As measured, unstrained In (I4/mmm) has an electron–phonon coupling constant of 0.805 (tunnelling). When In (I4/mmm) (+0.5% biaxial strain in the (110) plane) is calculated with DFT-r2SCAN, the λep is 1.218 and the electron MFP at room temperature is 7.361 nm.